Simulation summary

YPr2K3S6 (space group C2/m) by HSE06 hybrid DFT -> magnetic moment 0.33 Bohr magnetons per atom
GaAgCoSe2S (space group P1) by HSE06 hybrid DFT (remark: not the ground state) -> magnetic moment 0.50 Bohr magnetons per atom
Co2W (space group Fd-3m) by r2SCAN meta-GGA -> magnetic moment 1.32 Bohr magnetons per atom
VCu2MgTe4 (space group I-42m), on the lattice of MgCu2SnTe4 by optB88-vdW -> magnetic moment 0.12 Bohr magnetons per atom
PdMn3C (space group Pm-3m) by rSCAN (remark: not the ground state) -> magnetic moment 2.26 Bohr magnetons per atom
Eu2O2Se (space group P-3m1), -3% uniaxial strain along [11-20], other dimensions held by DFT (PBEsol) -> magnetic moment 2.40 Bohr magnetons per atom
Co3CuAl2 (space group P4mm), +3% biaxial strain in the (001) plane, other dimensions held by PBEsol+SOC -> magnetic moment 0.43 Bohr magnetons per atom
IrCo3La4Ge4 (space group I-42m) by BEEF-vdW -> magnetic moment 0.13 Bohr magnetons per atom
BaSrCrTaO6 (space group F-43m) by mTASK (remark: not the ground state) -> magnetic moment 0.30 Bohr magnetons per atom
ZnMn4S2Te3 (space group R3m), on the lattice of ZnCd4S2Te3 by DFT-LDA -> magnetic moment 1.96 Bohr magnetons per atom
FeNaO6Cl (space group P312) by SCAN -> magnetic moment 0.22 Bohr magnetons per atom
Fe3Ni3Zn2C2 (space group Fmmm) by HSE06 hybrid DFT -> magnetic moment 0.85 Bohr magnetons per atom
IrCoTi2Zr2Si4 (space group C222) by HSE06 hybrid DFT -> magnetic moment 0.23 Bohr magnetons per atom
O (space group P42/mnm), at 4.5 GPa by DFT-LDA -> magnetic moment 0.94 Bohr magnetons per atom
Co3RuY2 (space group R-3m) by DFT-LDA -> magnetic moment 0.29 Bohr magnetons per atom
L21 AlRh2Mn by HSE06 hybrid DFT -> magnetic moment 1.18 Bohr magnetons per atom